formula; system; method; remark; result
F in an interstitial site at the Si-terminated 3C-SiC(111)/Si-terminated NiSi2(111) coincidence boundary; 1.13 nm² of interface per solute atom, surface cell ratio 9:13, relative rotation 13.9°, residual SiC strain 2.9% / 2.9%; r2SCAN meta-GGA; "this method missed its lab check; an idealized interface, with no sites tried inside the SiC; the conductor would break within itself first"; "Rice-Wang embrittlement energy per solute atom, signed negative for embrittlers and positive for cohesion enhancers, solute ending up on the NiSi2 fracture surface -1.96 eV; areal change in work of separation caused by the solute (negative if embrittling), solute on the NiSi2 fracture surface -0.28 J/m²"
Ag at the coincidence interface of Ir(111) with Si-terminated 3C-SiC(111); one solute atom per 0.77 nm², matched at 4:3 surface cells, rotated by 30°, SiC strained by 1.9% and 1.9%; DFT (PBEsol); "the same calculation in r2SCAN missed its lab check; an idealized interface, with no sites tried inside the SiC; the conductor would break within itself first; includes a transfer of charge that parted faces wouldn't have"; Rice-Wang embrittlement energy per solute atom, signed negative for embrittlers and positive for cohesion enhancers, solute ending up on the SiC fracture surface -0.78 eV
Cu substituting for Co at the coincidence interface of Si-terminated CoSi2(111) with bcc Ta(110); one solute atom per 1.22 nm², matched at 5:8 surface cells, rotated by 24.7°, Ta strained by 0.5% and -1.5%; r2SCAN meta-GGA; "this method missed its lab check; an idealized interface, with no sites tried inside the Ta; the conductor would break within itself first"; "Rice-Wang change in work of separation per solute atom, solute on the Ta fracture surface (negative if embrittling) 0.44 eV; change in work of separation per area for cleavage that leaves the solute on tantalum 0.06 J/m²"
magnesium substituted for silicon at the (131) twin boundary in C54-structured TiSi2; areal solute density 1/0.73 nm⁻², indices referred to a cell with a < b < c; RPBE; not checked against measurements; Rice-Wang strengthening energy per solute atom (positive = strengthening, negative = embrittling), solute in its most stable site on either fracture surface -0.91 eV
C impurity at the Sigma 3 (112) symmetric tilt boundary about [1-10] in bcc Ta; area per solute atom of 0.80 nm²; RPBE; only its sign in r2SCAN was checked against measurements; free-surface minus interface segregation energy per solute atom (Rice-Wang, negative = embrittling), with the solute at its as-cleaved surface site 0.50 eV
silver at the coincidence-lattice interface of iridium (111) with the titanium-terminated (111) face of TiN; 1.02 nm² of interface per solute atom, surface cell ratio 16:13, relative rotation 13.9°, residual TiN strain 0.8% / 0.8%; DFT (PBEsol); "the same calculation in r2SCAN missed its lab check; an idealized interface, with no sites tried inside the TiN; the conductor would break within itself first"; Rice-Wang embrittlement energy per solute atom, signed negative for embrittlers and positive for cohesion enhancers, solute ending up on the TiN fracture surface -1.32 eV
aluminum on Mo sites in the tetragonal MoSi2(110) / N-terminated WC-type TaN(0001) coincidence interface; 0.71 nm² of interface per solute atom, surface cell ratio 4:9, relative rotation 0.1°, residual TaN strain 2.8% / 2.5%; r2SCAN meta-GGA; "this method missed its lab check; an idealized interface, with no sites tried inside the TaN; a lower, rearranged form isn't counted; may not be fully relaxed; the host has moments that may be an artifact; the fracture surfaces are metastable"; "Rice-Wang embrittlement energy per solute atom, signed negative for embrittlers and positive for cohesion enhancers, solute ending up on the TaN fracture surface -1.81 eV; areal change in work of separation caused by the solute (negative if embrittling), solute on the TaN fracture surface -0.41 J/m²"
Pd at the (10-11)[1-210] symmetric tilt grain boundary of hcp Ru; area per solute atom of 0.66 nm²; r2SCAN meta-GGA; only its sign was checked against measurements; "free-surface minus interface segregation energy per solute atom (Rice-Wang, negative = embrittling), with the solute at its as-cleaved surface site -0.83 eV; areal change in separation energy caused by the solute, with no solute rearrangement to other sites on the fracture surface -0.20 J/m²"